crystal	symmetry	theory	bulk modulus [GPa]
La2GdPb9	P-3m1	DFT-PBEsol	55